Within GGA-PBEsol, Sc2HfPt2 in P-3m1 is found to have a bulk modulus B_0 of 133 GPa.
Hf2V3Mn in R-3m, rhombohedral was studied in GGA-PBEsol, where its bulk modulus B_0 equals 177 GPa.
Within PET-OMAD-S (machine-learned potential), ScLaAl2Si2 in P-3m1, trigonal is found to have a bulk modulus B_0 of 80 GPa.
Within MACE-MPA-0 (machine-learned potential), SrNiAgZn2 in Cmcm is found to have a bulk modulus B_0 of 50 GPa.
InGa2AlAs4 in I-4, tetragonal was studied in r²SCAN, where its bulk modulus B_0 equals 70 GPa.
Within PET-OMat-S+D3(BJ) (machine-learned potential), In3GaTe2S2 in Cm, monoclinic is found to have a bulk modulus B_0 of 25 GPa.
PdCuMg2 in P4/mmm, tetragonal was studied in GGA-PBEsol, where its bulk modulus B_0 equals 91 GPa.
L12 TiZn3 was studied in PET-OMAD-S (machine-learned potential), where its bulk modulus B_0 equals 92 GPa.
Within r²SCAN, Al4PAs2Sb in P-42m, tetragonal is found to have a bulk modulus B_0 of 73 GPa.
Within HSE, RhGeO4 in Cmmm, orthorhombic is found to have a bulk modulus B_0 of 267 GPa.
Bi2STeCl2 in P3m1, trigonal was studied in PET-MAD-S 1.6+D3(BJ) (machine-learned potential), where its bulk modulus B_0 equals 24 GPa.
Ta2CuPdAl2 in C2/m, monoclinic was studied in GGA-PBEsol, where its bulk modulus B_0 equals 191 GPa.
Within PET-OMat-S (machine-learned potential), Ag2HgSiSe3Te in Cm, monoclinic is found to have a bulk modulus B_0 of 42 GPa.
Mo3Au2 in I4/mmm was studied in SevenNet-l3i5 (machine-learned potential), where its bulk modulus B_0 equals 198 GPa.
W2TaSi6 in Fmmm, orthorhombic was studied in GGA-PBEsol, where its bulk modulus B_0 equals 218 GPa.
CsRbIn2I4 in C2 was studied in GGA-PBEsol, where its bulk modulus B_0 equals 10 GPa.
BaMgAg in P-6m2, hexagonal was studied in PET-OMAD-S (machine-learned potential), where its bulk modulus B_0 equals 26 GPa.
Within rigid-ion Morse (force field), BaSr2NiO4 in C2/c is found to have a bulk modulus B_0 of 67 GPa.
wurtz-stannite Ag2CdSiS4 was studied in GGA-PBEsol, where its bulk modulus B_0 equals 66 GPa.
Within SevenNet-l3i5 (machine-learned potential), W3Ta in Ama2 is found to have a bulk modulus B_0 of 283 GPa.
Within HSE, Pd2AlSn3 in Pn-3m, cubic is found to have a bulk modulus B_0 of 95 GPa.
HfZrSnTe6 in P3m1, trigonal was studied in optB88-vdW, where its bulk modulus B_0 equals 26 GPa.
Within GGA-PBEsol, Sr2CaZr3N6 in C2/m, monoclinic is found to have a bulk modulus B_0 of 166 GPa.
Within GGA-PBEsol, Pb2Ge2SeTe3 in R-3m is found to have a bulk modulus B_0 of 51 GPa.